When CeFN in R-3m (shear strain of +1.8% between the [1-100] and [0001] directions) is calculated with PBEsol, the E_strained − E_unstrained is 0.965 meV per atom and the shear stress is 1.233 GPa.

When Be4Se5TeZn2 in P3m1 (under biaxial strain of +1% in the (0001) plane, other dimensions fixed) is calculated with PET-OMAD-S (machine-learned potential), the E_strained − E_unstrained is 1.955 meV per atom and the half-trace of the in-plane stress tensor (compression negative) is 1.566 GPa.

We ran PBEsol on Ba3SrMg2Si4O14 in Cm (+3% uniaxial strain along [010], other dimensions held) and found that its E_strained − E_unstrained is 6.036 meV per atom and its uniaxial stress σ (positive in tension) is 4.521 GPa.

When demicheleite-(Br) (BiBrS) (ε_biax = +1.2% in the (010) plane) is calculated with r2SCAN+D3(BJ), the E_strained − E_unstrained is 0.828 meV per atom and the half-trace of the in-plane stress tensor (compression negative) is 0.447 GPa.

When CoNiPtSi3 in Pmm2 (-1.2% [100] uniaxial strain) is calculated with PET-OMat-S (machine-learned potential) (remark: doubtful: it relaxed to a cell whose proportions differ from the given one's by over 8%), the E_strained − E_unstrained is 0.014 meV per atom and the uniaxial stress σ (positive in tension) is -0.066 GPa.

We ran MACE-MPA-0 (machine-learned potential) on CoGeMn in P6_3/mmc (-2.25% uniaxial deformation along [11-20], cell otherwise fixed) and found that its E_strained − E_unstrained is 6.378 meV per atom and its uniaxial stress σ (positive in tension) is -7.371 GPa.

We ran PET-OMat-S (machine-learned potential) on a sheet of GaB3N2P2 (+2% uniaxial strain in its plane, at right angles to a shortest lattice vector) and found that its E_strained − E_unstrained is 4.609 meV per atom and its in-plane uniaxial stress (+ tensile, − compressive) is 3.546 N/m.

We ran LDA on ferruccite (NaBF4) in Cmcm (+2.4% uniaxial strain along [001], other dimensions held) and found that its E_strained − E_unstrained is 1.764 meV per atom and its uniaxial stress σ (positive in tension) is 1.846 GPa.

We ran PBEsol on O4TiW in I4_1md (under biaxial strain of +2.4% in the (001) plane, other dimensions fixed) and found that its E_strained − E_unstrained is 20.43 meV per atom and its half-trace of the in-plane stress tensor (compression negative) is 12.27 GPa.

We ran PET-OMat-S (machine-learned potential) on IrSi in P2_1/c (under biaxial strain of +2.4% in the (001) plane, other dimensions fixed) and found that its E_strained − E_unstrained is 24.41 meV per atom and its half-trace of the in-plane stress tensor (compression negative) is 10.77 GPa.

When Al2AsP in R3m (ε_biax = -0.8% in the (10-10) plane) is calculated with mBEEF, the E_strained − E_unstrained is 1.628 meV per atom and the half-trace of the in-plane stress tensor (compression negative) is -1.453 GPa.

We ran PET-OMAD-S+D3(BJ) (machine-learned potential) on O8Se3Te in Pm (+2% uniaxial deformation along [010], cell otherwise fixed) and found that its E_strained − E_unstrained is 2.221 meV per atom and its uniaxial stress σ (positive in tension) is 2.495 GPa.

When Au2KP in I-42d (ε_biax = -0.75% in the (001) plane) is calculated with MACE-MPA-0 (machine-learned potential) (remark: doubtful), the E_strained − E_unstrained is 0.149 meV per atom and the half-trace of the in-plane stress tensor (compression negative) is -0.102 GPa.

We ran PET-OMat-S (machine-learned potential) on AgIn2Ni3Zr2 in P-4m2 (+1.5% [001] uniaxial strain) and found that its E_strained − E_unstrained is 0.644 meV per atom and its uniaxial stress σ (positive in tension) is 0.792 GPa.

We ran rev-vdW-DF2 on GeInTe3 in P-31m (ε_biax = +1% in the (0001) plane) and found that its E_strained − E_unstrained is 1.517 meV per atom and its half-trace of the in-plane stress tensor (compression negative) is 0.778 GPa.

When fergusonite LuNbO4 (+2% uniaxial deformation along [010], cell otherwise fixed) is calculated with MACE-MPA-0+D3(BJ) (machine-learned potential), the E_strained − E_unstrained is 3.301 meV per atom and the uniaxial stress σ (positive in tension) is 4.300 GPa.